First-principles data

crystal, symmetry, functional, result
BaSb2B4O12, C2/c, r2SCAN, frequency-pressure slope of the highest phonon mode 6.0 cm-1/GPa; mode Grüneisen parameter γ(ω_max) 0.34; minimum mode Grüneisen parameter for frequencies at or above 50 cm-1 -0.21; B0 79 GPa
NdCuW2O8, P-1, r2SCAN, frequency-pressure slope of the highest phonon mode 1.6 cm-1/GPa; mode Grüneisen parameter γ(ω_max) 0.14; minimum mode Grüneisen parameter for frequencies at or above 50 cm-1 -4.9; B0 80 GPa
Hf₃Cu₄Si₂, No. 189, r2SCAN, frequency-pressure slope of the highest phonon mode 3.6 cm-1/GPa; mode Grüneisen parameter γ(ω_max) 1.51; minimum mode Grüneisen parameter for frequencies at or above 50 cm-1 1.44; B0 160 GPa
α-Cu₂P₂O₇, No. 15, r2SCAN, frequency-pressure slope of the highest phonon mode 1.9 cm-1/GPa; mode Grüneisen parameter γ(ω_max) 0.11; B0 69 GPa
Ca₂CuO₃, No. 71, r2SCAN, frequency-pressure slope of the highest phonon mode 8.2 cm-1/GPa; mode Grüneisen parameter γ(ω_max) 1.48; minimum mode Grüneisen parameter for frequencies at or above 50 cm-1 0.5; B0 120 GPa
Mn₃Fe₂Si₃, No. 193, r2SCAN, frequency-pressure slope of the highest phonon mode 4.8 cm-1/GPa; mode Grüneisen parameter γ(ω_max) 1.80; minimum mode Grüneisen parameter for frequencies at or above 50 cm-1 1.2; B0 160 GPa
Y₅Nb₂O₁₂, No. 12, r2SCAN, frequency-pressure slope of the highest phonon mode 4.6 cm-1/GPa; mode Grüneisen parameter γ(ω_max) 0.97; minimum mode Grüneisen parameter for frequencies at or above 50 cm-1 -0.1; B0 161 GPa
MgNiO₃, No. 148, r2SCAN+U, frequency-pressure slope of the highest phonon mode 4.2 cm-1/GPa; mode Grüneisen parameter γ(ω_max) 1.14; minimum mode Grüneisen parameter for frequencies at or above 50 cm-1 0.64; B0 186 GPa